{"formula": "Ag3 La1 Sb2", "sg": "P-3m1, #164", "xc": "r2SCAN+D3(BJ)", "enthalpy of formation [eV per atom]": -0.50}
{"formula": "K1 Na1 O6 Ta2", "sg": "P4/mmm, #123", "xc": "DFT (PBEsol)", "remark": "doubtful: two programs disagree under PBEsol", "enthalpy of formation [eV per atom]": -2.73}
{"formula": "Al2 As3 In3 N1 Sb1", "sg": "Cm, #8", "xc": "SCAN+rVV10", "remark": "doubtful: it includes the strain energy of another functional's geometry", "enthalpy of formation [eV per atom]": -0.33}
{"formula": "C4 N4 Ta1 Zr7", "sg": "Pm, #6", "xc": "r2SCAN+SOC", "enthalpy of formation [eV per atom]": -1.32}
{"formula": "Ta5Mo4Ni", "sg": "P4/mmm", "xc": "vdW-DF-cx", "remark": "doubtful: it includes the strain energy of another functional's geometry", "enthalpy of formation [eV per atom]": -0.17}
{"formula": "In1 Ni1 Y1", "sg": "P-62m, #189", "xc": "WC", "remark": "doubtful: it includes the strain energy of another functional's geometry", "enthalpy of formation [eV per atom]": -0.52}
{"formula": "Au1 Br6 Cu1 Rb2", "sg": "I4/mmm, #139", "xc": "PET-OMat-S (machine-learned potential)", "enthalpy of formation [eV per atom]": -1.02}
{"formula": "Co2 Ni2 Sn6 Y1", "sg": "Fmm2, #42", "xc": "MACE-MPA-0 (machine-learned potential)", "enthalpy of formation [eV per atom]": -0.28}
{"formula": "Ag3 Ba3 Ca1 Pd3 Sr2", "sg": "C2, #5", "xc": "r2SCAN+D3(BJ)", "enthalpy of formation [eV per atom]": -0.40}
{"formula": "ordered Ga0.5Al0.5Sb", "sg": "Pca21, #29", "xc": "DFT (PBEsol)", "enthalpy of formation [eV per atom]": -0.03}
{"formula": "LaAg2Sn", "sg": "P63/mmc", "xc": "MACE-MPA-0 (machine-learned potential)", "enthalpy of formation [eV per atom]": -0.46}
{"formula": "Hg2SnSiP4", "sg": "Ama2", "xc": "DFT (PBEsol)", "enthalpy of formation [eV per atom]": 0.00}
{"formula": "Ag8 Al1", "sg": "I4/mmm, #139", "xc": "r2SCAN+D4", "remark": "doubtful: it includes the strain energy of another functional's geometry", "enthalpy of formation [eV per atom]": -0.01}
{"formula": "Al1 Fe1 Mn1 Ti1", "sg": "F-43m, #216", "xc": "MACE-MPA-0 (machine-learned potential)", "enthalpy of formation [eV per atom]": -0.38}
{"formula": "At2BrCl5", "sg": "Cm", "xc": "PET-MAD-S 1.6+D3(BJ) (machine-learned potential)", "enthalpy of formation [eV per atom]": -0.44}
{"formula": "Ge3 Ni2 O8", "sg": "C2/m, #12", "xc": "DFT (PBEsol)", "enthalpy of formation [eV per atom]": -1.34}
{"formula": "Y3NiPtAg3", "sg": "P-62c", "xc": "TM", "remark": "doubtful: it includes the strain energy of another functional's geometry", "enthalpy of formation [eV per atom]": -0.45}
{"formula": "Cu4 Ni3", "sg": "C2/m, #12", "xc": "DFT (r2SCAN)", "enthalpy of formation [eV per atom]": 0.13}
{"formula": "Bi1 In1 Te2", "sg": "R3m, #160", "xc": "DFT (LDA)", "remark": "doubtful: it includes the strain energy of another functional's geometry", "enthalpy of formation [eV per atom]": -0.16}
{"formula": "Mo6 P4 Zr1", "sg": "P-6m2, #187", "xc": "DFT (PBEsol)", "enthalpy of formation [eV per atom]": -0.68}
{"formula": "Ca6SeTe5", "sg": "C2/m", "xc": "MACE-MPA-0 (machine-learned potential)", "enthalpy of formation [eV per atom]": -1.73}
{"formula": "Cd1 Hg1 Mg2 Te4", "sg": "I-4, #82", "xc": "PET-OMAD-S (machine-learned potential)", "enthalpy of formation [eV per atom]": -0.53}
{"formula": "Pt1 V8", "sg": "I4/mmm, #139", "xc": "GAM", "remark": "doubtful: it includes the strain energy of another functional's geometry", "enthalpy of formation [eV per atom]": -0.15}
{"formula": "Hf2ZrPt3Al3", "sg": "Amm2", "xc": "DFT (PBEsol)", "enthalpy of formation [eV per atom]": -1.05}